r2SCAN predicts that CrTi2V2S6 (R-3) has a maximum magnetic moment on an individual atom of 3.05 Bohr magnetons, a saturation magnetization of 0.38 T, a magnitude of the spin polarization at the Fermi level of 100 % and an energy change from FM to the most stable non-FM ordering of -85 meV per magnetic atom.
r2SCAN gives CaFe4As12 skutterudite a maximum magnetic moment on an individual atom of 0.89 Bohr magnetons, a saturation magnetization of 0.00 T, a magnitude of the spin polarization at the Fermi level of 0.00 % and an energy change from FM to the most stable non-FM ordering of -5 meV per magnetic atom.
r2SCAN predicts that Hf3Mn2GaN (No. 227) has a maximum magnetic moment on an individual atom of 3.39 Bohr magnetons, a saturation magnetization of 0.00 T, a magnitude of the spin polarization at the Fermi level of 0.00 % and an energy change from FM to the most stable non-FM ordering of -76 meV per magnetic atom.
r2SCAN predicts that Ta2Co3Ni (No. 166) has a maximum magnetic moment on an individual atom of 1.62 Bohr magnetons, a saturation magnetization of 0.80 T, a magnitude of the spin polarization at the Fermi level of 4 % and an energy change from FM to the most stable non-FM ordering of 16 meV per magnetic atom.
r2SCAN gives ReMnGe2 (No. 4) a maximum magnetic moment on an individual atom of 3.44 Bohr magnetons and an energy change from FM to the most stable non-FM ordering of -53 meV per magnetic atom.
r2SCAN+rVV10 predicts that NiSb2S4 (No. 166) has a maximum magnetic moment on an individual atom of 1.34 Bohr magnetons, a saturation magnetization of 0.00 T and an energy change from FM to the most stable non-FM ordering of -9.5 meV per magnetic atom.
r2SCAN+U gives MnVO4 (Cm) a maximum magnetic moment on an individual atom of 3.37 Bohr magnetons, a saturation magnetization of 0.00 T and an energy change from FM to the most stable non-FM ordering of -1.1 meV per magnetic atom.
r2SCAN predicts that Fe8Rh3Pd (No. 139) has a maximum magnetic moment on an individual atom of 3.28 Bohr magnetons, a saturation magnetization of 2.06 T, a magnitude of the spin polarization at the Fermi level of 62 % and an energy change from FM to the most stable non-FM ordering of 15 meV per magnetic atom.
r2SCAN+U gives PbNi2TiO6 (R3) a maximum magnetic moment on an individual atom of 1.68 Bohr magnetons, a saturation magnetization of 0.00 T and an energy change from FM to the most stable non-FM ordering of -23 meV per magnetic atom.
r2SCAN+rVV10 gives Bi2NiS5 (No. 166) a maximum magnetic moment on an individual atom of 0.42 Bohr magnetons, a saturation magnetization of 0.00 T, a magnitude of the spin polarization at the Fermi level of 85 % and an energy change from FM to the most stable non-FM ordering of 6 meV per magnetic atom.
r2SCAN+U gives Li2Mn3Rh2O10 (No. 80) (remark: the magnetic order is undecided) a maximum magnetic moment on an individual atom of 2.69 Bohr magnetons, a saturation magnetization of 0.59 T and an energy change from FM to the most stable non-FM ordering of 0.0 meV per magnetic atom.
r2SCAN+U gives Cu2FeSc3O7 (R3m) a maximum magnetic moment on an individual atom of 3.78 Bohr magnetons, a saturation magnetization of 0.00 T and an energy change from FM to the most stable non-FM ordering of -242 meV per magnetic atom.
r2SCAN predicts that Ta3V (No. 25) (remark: the magnetic order is undecided) has a maximum magnetic moment on an individual atom of 0.61 Bohr magnetons, a saturation magnetization of 0.01 T, a magnitude of the spin polarization at the Fermi level of 6 % and an energy change from FM to the most stable non-FM ordering of 0.0 meV per magnetic atom.
r2SCAN+U+rVV10 gives Fe7Sb10O18Br8 (No. 2) (remark: the magnetic order is undecided) a maximum magnetic moment on an individual atom of 3.43 Bohr magnetons, a saturation magnetization of 0.17 T and an energy change from FM to the most stable non-FM ordering of -3 meV per magnetic atom.
r2SCAN predicts that Mo3BN5 (No. 2) has a maximum magnetic moment on an individual atom of 0.84 Bohr magnetons, a saturation magnetization of 0.00 T, a magnitude of the spin polarization at the Fermi level of 0.00 % and an energy change from FM to the most stable non-FM ordering of -99 meV per magnetic atom.
r2SCAN predicts that MnAl3 (No. 139) has a maximum magnetic moment on an individual atom of 2.91 Bohr magnetons, a saturation magnetization of 0.00 T, a magnitude of the spin polarization at the Fermi level of 0.00 % and an energy change from FM to the most stable non-FM ordering of -40.9 meV per magnetic atom.
r2SCAN+rVV10 predicts that CrNbRuSe6 (No. 2) has a maximum magnetic moment on an individual atom of 2.65 Bohr magnetons, a saturation magnetization of 0.00 T, a magnitude of the spin polarization at the Fermi level of 0.00 % and an energy change from FM to the most stable non-FM ordering of -5 meV per magnetic atom.
r2SCAN+U gives Li2MnC2O7F (No. 2) a maximum magnetic moment on an individual atom of 2.60 Bohr magnetons, a saturation magnetization of 0.00 T and an energy change from FM to the most stable non-FM ordering of -16.8 meV per magnetic atom.
r2SCAN+rVV10 gives WOI2 (No. 131) (remark: the magnetic order is undecided) a maximum magnetic moment on an individual atom of 0.46 Bohr magnetons, a saturation magnetization of 0.00 T, a magnitude of the spin polarization at the Fermi level of 0.00 % and an energy change from FM to the most stable non-FM ordering of 0.0 meV per magnetic atom.
r2SCAN predicts that NbFe2Rh3 (P4/mmm) (remark: the magnetic order is undecided) has a maximum magnetic moment on an individual atom of 3.12 Bohr magnetons, a saturation magnetization of 0.80 T, a magnitude of the spin polarization at the Fermi level of 29 % and an energy change from FM to the most stable non-FM ordering of 0.0 meV per magnetic atom.
r2SCAN+U predicts that ZnMnO2 (I-42d) has a maximum magnetic moment on an individual atom of 4.01 Bohr magnetons, a saturation magnetization of 0.00 T and an energy change from FM to the most stable non-FM ordering of -100 meV per magnetic atom.
r2SCAN+U predicts that Fe5In3O12 (No. 162) has a maximum magnetic moment on an individual atom of 4.06 Bohr magnetons, a saturation magnetization of 0.08 T and an energy change from FM to the most stable non-FM ordering of -194 meV per magnetic atom.
r2SCAN predicts that SrMn2PtTe6 (No. 164) (remark: the magnetic order is undecided) has a maximum magnetic moment on an individual atom of 4.22 Bohr magnetons, a saturation magnetization of 0.33 T, a magnitude of the spin polarization at the Fermi level of 80 % and an energy change from FM to the most stable non-FM ordering of 0.0 meV per magnetic atom.
r2SCAN gives Cu2Au4O3 (No. 166) a maximum magnetic moment on an individual atom of 0.72 Bohr magnetons, a saturation magnetization of 0.00 T, a magnitude of the spin polarization at the Fermi level of 0.00 % and an energy change from FM to the most stable non-FM ordering of -16 meV per magnetic atom.